At the r2SCAN + spin-orbit coupling level, C7H8S3 (P212121, #19) shows a r2SCAN gap with SOC of 3.58 eV. According to r2SCAN + spin-orbit coupling, Sr7ZrN6 (Pbcn, #60) has a r2SCAN gap with SOC of 1.47 eV. According to r2SCAN + spin-orbit coupling, RbTlCdSe2 (C2/m, #12) has a r2SCAN gap with SOC of 1.52 eV. According to r2SCAN + spin-orbit coupling, Li2Ti2CoRhSi2 (P-4m2, #115) has a r2SCAN gap with SOC of 1.20 eV. According to r2SCAN + spin-orbit coupling, C10H16N10OS2 (P-1, #2) has a r2SCAN gap with SOC of 2.42 eV. According to r2SCAN + spin-orbit coupling, Cs3As2F9 (P-3m1, #164) has a r2SCAN gap with SOC of 3.84 eV. At the r2SCAN + spin-orbit coupling level, Ag2ScGaS4 (I-4, #82) shows a r2SCAN gap with SOC of 2.09 eV. At the r2SCAN + spin-orbit coupling level, KNaLaCl5 (C2/c, #15) shows a r2SCAN gap with SOC of 4.95 eV.